Calculated properties

crystal  space group  case  theory  remark  result
In₂ZnGeO₆  R3, no. 146  Mg(In) (site 1 of 2), 1 out of 8  DSH  -  cell spin magnetic moment 1 μ_B
Al₄Ga₃InSb₄As₄  P1, no. 1  -  LDA  doubtful: it includes the strain energy of another functional's geometry  formation energy -0.23 eV per atom
Mo₂WS₃Te₃  Cm, no. 8  two-dimensional (2D) nanosheet, thickness 1 layer  rVV10  doubtful  ionization potential (IP) 5.92 eV
PtRh₄  I4/m, no. 87  (001) surface plane, 7.6 Å thick film  LDA  doubtful: it includes the strain energy of another functional's geometry  γ_surf 2.93 J/m2
Ag₂Pt₃  -  slab model of the (0001) surface, thickness ~12 Å, Ni replacing the outermost Pt atoms  HSE06  -  calculated band gap 0.00 eV
cubic titanium trifluoride  -  Mn(Ti), 1 out of 8  r2SCAN  doubtful: the run may have ended in a false, metastable or unconverged electronic or spin state  N(E) within ~0.4 eV of E_F 0.346 states/eV per atom; spin polarisation near the Fermi level 99.95 %
MnCsTe₂  P1̄, no. 2  -  HSE06  -  calculated largest energy gap near the Fermi level 0.709 eV; calculated energy gap between occupied and unoccupied states 0.110 eV; maximum spin magnetic moment on a single atom 4.191 μ_B
AlNiPdTi  F4̄3m, no. 216  neutral Vac(Ti), relative to the pure elements, supercell of 32 atoms  PBEsol  -  formation enthalpy 1.41 eV
Zn₆Ag₃Au₂  C2/m, no. 12  -  r2SCAN  doubtful  N(E) within ~0.4 eV of E_F 0.288 states/eV per atom
MoSi2-type PdTi₂  -  -  PBEsol  -  formation energy -0.46 eV per atom
AlMn₃Nb₂  P6₃/mmc, no. 194  -  r2SCAN  -  formation energy -0.12 eV per atom
CrLi₂NaO₄  I4̄2m, no. 121  neutral Vac(Cr), simulation box of 32 atoms  PBEsol+DMFT  -  largest long-lived d-shell local moment in the paramagnetic state 1.587 μ_B; largest instantaneous d-shell magnetic moment 2.131 μ_B
Ba4InO  I41/a  (001) surface, 13.5 Å film  PBEsol  -  γ_surf 0.37 J/m2
In4Al3P2As5  Cm  neutral Al vacancy (next to 1 As and 3 P), 56-atom cell, from the pure elements  HSE06  doubtful: it includes the strain energy of another functional's geometry  formation enthalpy 4.17 eV
HgCs₂F₆  Fm3̄m, no. 225  -  PBEsol  -  lattice parameter a 9.075 Å
Ni₅ZrSc₄  P4/mmm, no. 123  (101) surface plane, 12.2 Å thick film  r2SCAN  -  γ_surf 1.93 J/m2